Simulation summary

formula, space group, theory, result
LiMg₂NTe, P4/mmm, PET-OMAD-S (machine-learned potential), polycrystalline shear modulus in the Voigt-Reuss-Hill approximation 53.05 GPa; Young's modulus (Voigt–Reuss–Hill average) 127.2 GPa; elastic stiffness c11 147.9 GPa; elastic stiffness c12 45.04 GPa; elastic stiffness c13 40.90 GPa; elastic stiffness c33 97.58 GPa
tin carbide, P4₂/mnm, r2SCANh, calculated smallest valence-to-conduction band gap at the same k-point 1.805 eV